Compound	Case	Method	Remark	Transition-state energy (relative to the separated reactants) [eV]	Activation barrier (from the adsorbed state) [eV]	Shift of the transition-state energy by the inhibitor (inhibited less uninhibited surface, each at its best site) [eV]
amorphous SiO2 with 4.1 OH per nm²	reaction O-H* + Ru(chd)(CO)3 → O-Ru(CO)3(chd·H)* (Ru(chd)(CO)3 = tricarbonyl(1,3-cyclohexadiene)ruthenium) at a full inhibitor layer of (dimethylamino)trimethylsilane (bound by SiMe3(NMe2) + H* → SiC3H9* + C2H7N; 2.8 per nm²), 1.45 nm² cell	HSE06-D3(BJ)//r2SCAN+rVV10	not checked against measurements; from a constrained structure, not a true saddle; one patch of a glass that a learned potential made; the slab has a lower form	4.37	4.94	4.51